monoclinic Au2 Pd1 Sb2 Sn2 (C2/m), (010) surface, 10.6 Å thick
functional: r2SCAN
density of states within about 0.2 eV of the Fermi level: 0.438 states/eV per atom

trigonal Al1 As2 Ba1 O8 (P-3m1)
functional: r2SCAN
elastic constant C33: 86.09 GPa
elastic constant C44: 21.57 GPa
Poisson's ratio (Hill average): 0.311
longitudinal speed of sound in a polycrystal: 5.369 km/s
transverse speed of sound in a polycrystal: 2.811 km/s
elastic Debye temperature: 381.4 K

Rb2TeAt6 (I4/m), (101) surface, 6.7 Å film
functional: MS1
calculated band gap: 1.64 eV

monoclinic Te6 Ti1 Zr2 (C2/m), 2D sheet, 2 monolayers
functional: rMS-RPBEl
calculated band gap: 0.00 eV